Computed values

| Compound | Space group | Case | Theory | Remark | Result |
|---|---|---|---|---|---|
| low-cristobalite SiO2 (101) facet terminated by single silanols at 4.9/nm² | - | Al atom (in AlClH2N; bonded to N and Cl, and to 2 O of the surface) of the adsorbed product of the step O-AlCl2* + NH3 → O-AlCl(NH2)* + HCl (earlier: AlCl3 monomer binds at O-H and loses Cl as HCl), coverage 0.61 per nm² | PBEsol ΔSCF on r2SCAN+rVV10 geometries | its lab check passed, but had no case like this; its calibration, in a metal, may not carry over; the product may have lower forms | core-level Al 2p3/2 binding energy (from the vacuum level of the adsorbate-free surface, calibrated to one measured line) 80.38 eV |
| gas-phase reaction SnMe3(NHMe) → SnMe3 + NHMe | - | - | PBE0-D3(BJ) | - | Sn-N distance to the leaving ligand in the reactant 2.042 Å; total Wiberg-Mayer bond order to the leaving ligand 0.81; relaxed force constant of the bond that breaks 252 N/m; Bader charge on the leaving ligand in the reactant -0.57 e; electronic dissociation energy to unrelaxed fragments 296 kJ/mol |
| gaseous NiF3 | - | name: nickel trifluoride | r2SCAN-D4//ωB97X-D3(BJ) | not checked against measurements | vertical electron affinity 3.63 eV; adiabatic electron affinity 4.06 eV; anion vertical detachment energy 4.52 eV |
| first transition state in the aqueous cleavage of the Si-Si bond of SiH2(OH)-Si(GeH3)3 (a cluster model of SiGe) by HF | - | 3 further explicit waters, etchant at 1 mol/L, associative path; at this point: Si-F forms and 2 H transfers | ωB97M-V/SMD//B3LYP-D4 | - | Si-Si Wiberg bond order (bond to the leaving group) 0.91; intrinsic atomic orbital charge on the central Si 0.93 e; intrinsic atomic orbital charge on the leaving Si -0.10 e; Si-F Wiberg bond order (forming bond) 0.31 |
| InGaZnO4 (amorphous, low density, 5.24 g/cm³) | - | O atom (bonded to 2 Ga and 1 Zn; 2.84 Å from the defect) at interstitial H (charge -1; as a hydroxyl; nearest metals Zn at 2.6 Å, In at 2.7 Å, In at 2.7 Å, Ga at 3.0 Å and Ga at 3.3 Å) | LAK on r2SCAN geometries | such values missed their lab check; a learned potential made the glass; metals trap two of the electrons, and in HSE06 such forms are almost never as stable as charge +1; includes a lasting rearrangement of the glass | quadrupole coupling C_Q of ¹⁷O 4.83 MHz |
| gaseous Co(acac)(C4H6) | - | C4H6: butadiene, acac: acetylacetonato | ωB97M-V//PBE0-D3(BJ) | spin-contaminated; a ground state's spin is unsure | ground-state spin multiplicity 3 |
| neutral Ne atom interacting with a neutral Bi atom in vacuum | - | lowest electronic state found, relative to the separate atoms | scalar-relativistic Hartree-Fock | not checked against measurements | interaction energy (0.6 Å apart) 727.2 eV; interaction energy (0.7 Å apart) 433.6 eV; interaction energy (0.8 Å apart) 272.3 eV |
| neutral Cr atom interacting with a neutral Ge atom in vacuum | - | lowest electronic state found, positive if the Ge end is positive | scalar-relativistic r2SCAN | - | dipole moment (0.25 Å apart) 1.40 D; dipole moment (0.3 Å apart) -1.14 D; dipole moment (0.35 Å apart) -1.48 D; dipole moment (0.4 Å apart) -2.94 D; dipole moment (0.45 Å apart) -3.71 D; dipole moment (0.5 Å apart) -4.25 D |
| the gas-phase ion-pair formation e⁻ + WO2(NH2)2 → WO(NH2)2⁺ + O⁻ + e⁻ | - | - | ωB97M-V//ωB97X-D3(BJ) | not checked against measurements | thermochemical threshold energy at 0 K 12.74 eV |
| BN | F-43m, #216 | H dopant on a N site, charge -2, H relaxed off the site, like an interstitial beside a vacancy, no free-carrier scattering, 1e20 defects/cm³ | HSE06 (partly with r2SCAN force constants) + T-matrix and Boltzmann transport | the same calculation in r2SCAN missed its lab check on dopants that give free carriers; the defect's scattering is probably a little low; from a small supercell, whose images affect the defect strongly | lattice thermal conductivity at 200 K 670 W/(m K); lattice thermal conductivity at 400 K 309 W/(m K); lattice thermal conductivity at 600 K 254 W/(m K) |
| Co-substituted polar orthorhombic ZrO2 with Co on 3.12% of cation sites and 1.56% of the O sites vacant to compensate it | - | stress-free, one quasi-random Zr31CoO63 cell | DFT (LDA) | not checked against measurements; the gap is narrow, which makes responses unsure | mean optical permittivity 5.54 |
| the gas-phase dissociative ionization e⁻ + ZnEt(NCO) → Zn(NCO)⁺ + C2H5 + 2 e⁻ | - | - | B2GP-PLYP-D3(BJ)//ωB97X-D3(BJ) | not checked against measurements | thermochemical threshold energy at 0 K 11.92 eV |